Simulation summary

## ordered Ca₅N₂Se₁.₅S₀.₅ (P1)
SevenNet-0 (machine-learned potential) results
bulk modulus K: 56 GPa

## ordered Al₀.₅In₀.₂₅Ga₀.₂₅P₀.₇₅Sb₀.₂₅ (Amm2)
DFT-HSE06 results
bulk modulus K: 74 GPa

## TiTaNi₂Al₄ (Pmm2)
MACE-MPA-0 (machine-learned potential) results
bulk modulus K: 148 GPa

## PbCd₇S₈ (Amm2)
DFT-PBEsol results
bulk modulus K: 57 GPa